Ca4TeSe3 (space group R3m) (temperature: 300, grain: 20) was studied in Boltzmann equation in PET-MAD, on a structure that the potential relaxed and DFT didn't, where its mean LTC in 20 nm grains at 300 K from Boltzmann transport calculations using a machine-learned force field equals 1.77 W m⁻¹ K⁻¹.
EuY2O4 (space group Pnma) (temperature: 300, grain: 20) was studied in Boltzmann equation in PET-OMat, on a structure that the potential relaxed and DFT didn't, where its mean LTC in 20 nm grains at 300 K from Boltzmann transport calculations using a machine-learned force field equals 1.89 W m⁻¹ K⁻¹.
germanium selenide (space group No. 160) (temperature: 300, grain: 20) was studied in Boltzmann equation in PET-MAD, on a structure that the potential relaxed and DFT didn't, where its mean LTC in 20 nm grains at 300 K from Boltzmann transport calculations using a machine-learned force field equals 2.35 W m⁻¹ K⁻¹.
Within Boltzmann equation in PET-MAD, on a structure that the potential relaxed and DFT didn't, In2P4SnZn (space group No. 121) (temperature: 300, grain: 20) is found to have a mean LTC in 20 nm grains at 300 K from Boltzmann transport calculations using a machine-learned force field of 3.83 W m⁻¹ K⁻¹.